TM predicts that a neutral Sb vacancy in FePd5Sb (P4/mmm) (28-atom cell, from the pure elements) (remark: doubtful: it includes the strain energy of another functional's geometry) has a defect formation energy of 3.63 eV.

r2SCAN gives neutral v_Pt in PtIr9W2 (P4/mmm, #123) (48 atoms per supercell, pure elements as reference) a defect formation energy of 1.46 eV.

PET-OMat-S (machine-learned potential) gives neutral In_Ga (site 5 of 5) in Ga5In3P8 (Cm, #8) (48 atoms per supercell, pure elements as reference) a defect formation energy of 0.32 eV.

SCAN+rVV10 predicts that neutral Mg_Pd (site 4 of 5) in Pd14TiMg (P4/mmm, #123) (32 atoms per supercell, pure elements as reference) (remark: doubtful: it includes the strain energy of another functional's geometry) has a defect formation energy of -1.15 eV.